Simulation summary

Calculations on a (001)-oriented tetragonal LiMg6Ni surface in I4/mmm, no. 139 (treated as non-magnetic) with r²SCAN yield a surface energy of 0.78 J/m2.
Calculations on a (001)-oriented tetragonal V3Te2 surface in I4/mmm, no. 139 with r2SCAN+rVV10 yield a work function of 4.04 eV.
With the study of adsorption in HSE06 (starting from r2SCAN's structures), we obtain for a (0001)-oriented trigonal NiAs2O6 surface in P-31m, no. 162 (slab: large) an adsorption energy of OH by HSE06 of 1.52 eV.
With r2SCAN+D4, we obtain for trigonal SbSeBr in P321, no. 150 a formation energy of -0.43 eV/atom.
Calculations on cubic ordered Cd0.75Zn0.25S in P-43m, no. 215 with r²SCAN yield a magnetic moment of 0.00 μB/atom.
Calculations on monoclinic Er3Zn4Si4 in C2/m, no. 12 with PBEsol, for its lowest face yield a surface energy of 0.78 J/m² and a work function of 4.02 eV.
With r²SCAN, we obtain for hexagonal La3NiAlO7 in P63, no. 173 a bulk modulus of 118 GPa.
Calculations on orthorhombic LiIn2SbN4 in Pmn21, no. 31 with r2SCAN+rVV10 yield a volume of 14.3 Å³/atom.
With r²SCAN, we obtain for MoNi3 in Pmmn a shear modulus of 98 GPa and a Young's modulus of 260 GPa.
With HSE, we obtain for triclinic HoWO4Br in P-1, no. 2 (remark: 4f levels left out) a calculated band gap of 3.70 eV.
Calculations on tetragonal Pa2GeSe in I41/amd, no. 141 with r2SCAN+rVV10 yield a volume of 24.1 Å³/atom.
With r²SCAN, we obtain for a (010)-oriented monoclinic CoSc5Se5 surface in C2/m, no. 12 (remark: on (010), N next to Co and Sc, H to Co) a barrier to splitting adsorbed NH3 in r2SCAN of 0.24 eV and a transition-state energy for splitting NH3 in r2SCAN of -0.82 eV.